DFT results

Formula; Case; Method; Remark; Result
6.25 cat.% Gd + 6.25 cat.% Ga co-doped tetragonal Hf₀.₅Zr₀.₅O₂ (P42/nmc) with compensating O vacancies on 3.12% of O sites; stress-free, one quasi-random Hf14Zr14Gd2Ga2O62 cell; DFT-HSE06; the same calculation in r2SCAN+rVV10 missed its lab check; "mean static permittivity (at fixed strain) 30.2; lowest principal static permittivity (at fixed strain) 26.3; middle principal static permittivity (at fixed strain) 29.2; highest principal static permittivity (at fixed strain) 35.0"
monoclinic (P21/c) HfO2 with Sn on 6.25% of the cation sites and uncompensated vacancies on 1.56% of the O sites; stress-free, one quasi-random Hf30Sn2O63 cell; DFT-r2SCAN; not checked against measurements; "mean static permittivity (at fixed strain) 18.5; mean optical permittivity 4.65; lowest principal static permittivity (at fixed strain) 15.2; middle principal static permittivity (at fixed strain) 19.4; highest principal static permittivity (at fixed strain) 20.9"
monoclinic (P21/c) HfO2 with In on 12.5% of the cation sites and Nb on 12.5% of the cation sites; stress-free, one quasi-random Hf24In4Nb4O64 cell; DFT-HSE06; -; "mean static permittivity (at fixed strain) 18.9; lowest principal static permittivity (at fixed strain) 15.3; middle principal static permittivity (at fixed strain) 19.8; highest principal static permittivity (at fixed strain) 21.5"
monoclinic (P21/c) ZrO2 with Ti on 25% of the cation sites; stress-free, one quasi-random Zr24Ti8O64 cell; DFT (LDA); -; "mean static permittivity (at fixed strain) 23.3; lowest principal static permittivity (at fixed strain) 17.7; middle principal static permittivity (at fixed strain) 24.4; highest principal static permittivity (at fixed strain) 27.7"